First-principles data

CrSi2O5 [C2/m] was studied in r²SCAN+U, where its net spin moment equals 0.00 μB/atom.